Formula	Space group	System	Theory	Remark	Result
amorphous InGaZnO_x (In/Ga/Zn molar ratio 10/1/1)	-	O atom (bonded to 3 In; to 4 In without the defect; 3.34 Å from the defect) at interstitial H (charge -1; as H on metal; nearest metals In at 1.8 Å, In at 1.8 Å, In at 3.2 Å, In at 3.3 Å and In at 3.5 Å)	DFT-r2SCAN	not checked against measurements; a learned potential made the glass; usually not the lowest form at this charge; includes a lasting rearrangement of the glass; without the cell's charged background, about 0.2 eV higher per unit of positive charge; with the core hole its sign may differ	initial-state contribution to the O 1s binding energy shift from the average over O atoms in the defect-free film -0.76 eV; initial-state oxygen 1s core-electron binding energy minus that of the same atom without the defect -0.50 eV
perovskite CaTiO₃ with 7 Ti replaced by Sn in a supercell of 8 formula units	-	one quasi-random atomic arrangement, vanishing stress tensor, symmetry P1̄, pseudo-cubic axes a, b, c from shortest to longest	r²SCAN+rVV10	not checked against measurements	lattice parameter a 3.920 Å; unit cell parameter b 3.932 Å; lattice constant c 3.933 Å; cell volume per formula unit 60.60 Å^3; mean octahedron–anion–octahedron bond angle 147.1 °; maximum lattice angle deviation from 90° 1.7 °
adsorbed CO₂ on amorphous Al₂O₃ at an OH coverage of 7.2 groups per nm²	-	undissociated, 0.90 molecules/nm²	ωB97M-V//r²SCAN+rVV10	not checked against measurements; one small patch, and a learned potential made the glass; the surface is metastable, as it has a lower form; at best metastable, as a reacted form is lower in r2SCAN+rVV10	binding energy to the surface (negative if bound) -0.55 eV
HfO2	Pca21	vacancy of O next to interstitial H, in its lowest form at each charge	DFT-HSE06	not checked against measurements	lowest principal value of the force dipole tensor at defect charge q = -3, Fermi level at the top of the valence band (positive when it dilates the crystal) -1.2 eV; P_2 (principal elastic dipole components ordered P_1 ≤ P_2 ≤ P_3, positive = expansive), q = -3, E_F = E_VBM 11.4 eV; largest eigenvalue of the defect force-dipole tensor at charge -3, with the Fermi level at the valence band edge (positive when the defect expands the lattice) 20.2 eV
bare W(110)	-	reaction [CH2O]* + Hf(NMe2)4 → NMe2* + [CH2O]Hf(NMe2)3* (Hf(NMe2)4 = tetrakis(dimethylamido)hafnium) at a full inhibitor layer of trimethoxy(propyl)silane (bound by Si(nPr)(OMe)3 → SiC5H13O2* + CH2O* + ½ H2; 2.0 per nm²), 1.48 nm² cell, gas at 10 Pa	transition-state theory on r²SCAN+rVV10	not checked against measurements; an unconfirmed saddle; with estimated vibrations	log10 of the first-order pre-exponential factor for reaction of the adsorbed species in s⁻¹ at 250 °C 8.5; log10 k_fwd (k_fwd in s⁻¹, adsorbed reactant) at 250 °C -11.6
single Mo adatom supported on a MoS₂ monolayer sheet	-	-	r²SCAN+rVV10	functionals disagree on its spin	closest S separation at the diffusion saddle point (lowest-barrier hop) 2.58 Å; h_TS of the easiest hop (zero at the clean surface's outermost atom) 2.04 Å; q_Bader(TS), lowest-barrier hop 0.53 e; magnitude of the adatom's Hirshfeld spin moment at the transition state of the lowest-barrier hop 4.84 μB
gaseous AsCl2(NHtBu)	-	name: (tert-butylamino)dichloroarsine	B2GP-PLYP-D3(BJ)//ωB97X-D3(BJ)	not checked against measurements	ionization energy without geometry relaxation 9.33 eV; electron affinity (adiabatic) 1.34 eV; first VDE of the corresponding monoanion 2.92 eV
amorphous InGaZnO_x (In/Ga/Zn molar ratio 5/1/3)	-	Zn atom (bonded to 5 O at 1.99 to 2.20 Å), quenched structure 3, no defects	LAK on r²SCAN geometries	such values missed their lab check; a learned potential made the glass	⁶⁷Zn quadrupolar coupling constant C_Q 13.0 MHz